Calculations on Zr$_{2}$Pt$_{2}$Ge (space group No. 127) with r2SCAN meta-GGA yield a CIELAB lightness L* of 81, a CIELAB red-green coordinate a* of 0.00, a CIELAB b* of 3 and a C* (CIELAB color) of 3.
Calculations on Zr$_{2}$Si (space group No. 140) with r2SCAN meta-GGA yield a CIELAB lightness L* of 76, a CIELAB red-green coordinate a* of 4, a CIELAB b* of 0.00 and a C* (CIELAB color) of 4.
With r2SCAN meta-GGA, we obtain for La$_{2}$PtAg (space group No. 123) a CIELAB lightness L* of 77, a CIELAB red-green coordinate a* of -7, a CIELAB b* of 6 and a C* (CIELAB color) of 9.
Calculations on Cr$_{2}$ZnC (space group No. 194) with r2SCAN meta-GGA yield a CIELAB lightness L* of 78, a CIELAB red-green coordinate a* of -2, a CIELAB b* of 3 and a C* (CIELAB color) of 3.
Calculations on Sr$_{5}$Pt$_{2}$Ag (space group No. 140) with r2SCAN meta-GGA yield a CIELAB lightness L* of 78, a CIELAB red-green coordinate a* of -4, a CIELAB b* of 14 and a C* (CIELAB color) of 14.
Calculations on Rh$_{2}$InGa (space group No. 123) with r2SCAN meta-GGA yield a CIELAB lightness L* of 74, a CIELAB red-green coordinate a* of 0.00, a CIELAB b* of 0.00 and a C* (CIELAB color) of 0.00.
With r2SCAN meta-GGA, we obtain for LaRuGeSi$_{2}$ (space group No. 107) a CIELAB lightness L* of 78, a CIELAB red-green coordinate a* of 3, a CIELAB b* of 3 and a C* (CIELAB color) of 4.
With r2SCAN meta-GGA, we obtain for ScAgAuZn (space group No. 216) a CIELAB lightness L* of 75, a CIELAB red-green coordinate a* of 7, a CIELAB b* of 15 and a C* (CIELAB color) of 17.
Calculations on Ba$_{8}$PdPt$_{3}$ (space group No. 166) with r2SCAN+rVV10 yield a CIELAB lightness L* of 70, a CIELAB red-green coordinate a* of -12, a CIELAB b* of 19 and a C* (CIELAB color) of 22.
With r2SCAN meta-GGA, we obtain for ZrPd12In3 (space group P4/mmm) a CIELAB lightness L* of 85, a CIELAB red-green coordinate a* of -3, a CIELAB b* of 8 and a C* (CIELAB color) of 9.
With r2SCAN meta-GGA, we obtain for Sc$_{2}$ZrAl (space group No. 119) a CIELAB lightness L* of 81, a CIELAB red-green coordinate a* of 0.00, a CIELAB b* of 3 and a C* (CIELAB color) of 3.
Calculations on Ti$_{3}$Ni$_{2}$Au$_{3}$ (space group No. 189) with r2SCAN meta-GGA yield a CIELAB lightness L* of 79, a CIELAB red-green coordinate a* of 0.00, a CIELAB b* of 2 and a C* (CIELAB color) of 2.